DFT results

(1 1 0) RuRhPt2Al4 surface [P4mm], thickness t = 10.9 Å by GGA-PBEsol → DOS near EF (about ±0.2 eV) 0.341 states/eV per atom
Pd3AuZn4 [P4/mmm], Hg substituting for Au, 1 in 4 by r²SCAN → DOS near EF (about ±0.4 eV) 0.279 states/eV per atom
LaWN2 [C2/m] by GGA-PBEsol (remark: doubtful: it relaxed to a cell whose proportions differ from the given one's by over 8%) → bulk modulus 204 GPa
(1 0 0) CaRh2Ge2 surface [I4/mmm], thickness t = 8.2 Å by DFT-LDA → DOS near EF (about ±0.2 eV) 0.437 states/eV per atom
SnSi3As4S4 [P1] by vdW-DF2 (remark: doubtful: the cell and its end members may not have kept one structure) → mixing enthalpy with respect to P-1 SiAsS and P-1 SnAsS 10.02 meV atom⁻¹
(0 1 0) Y6Bi5Te surface [C2/m], thickness t = 6.6 Å by HISS → calculated electronic band gap 0.00 eV
Sr3GeO [Pnma], Se-for-O substitution (SeO), substituted fraction x = 1/8 by r²SCAN+D3(BJ)-ATM → substitution energy E_sub 3.21 eV
DyTiGe, slab cut parallel to the (001) plane, ≈8 Å thick, Dy → Lu substitution at the outermost Dy sites by HSE → work function Φ 3.08 eV
(1 1 0) FeCo4Al5 surface [P4/mmm], thickness t = 6.0 Å by r²SCAN → DOS near EF (about ±0.2 eV) 0.458 states/eV per atom, DOS spin polarization near EF -10.84 %, maximum site-projected spin moment 2.607 μB
In3AlAs2Sb2 [P1], neutral In vacancy (site 1 of 3), 32-atom cell, from the pure elements by GGA-PBEsol (remark: doubtful) → E_f 2.24 eV
BaMgAsH [P4/nmm] by BEEF-vdW → atomic volume 23.7 A^3/atom
Cu3Ag3Al2 [Pmm2] by GGA-PBEsol → atomic volume 14.2 A^3/atom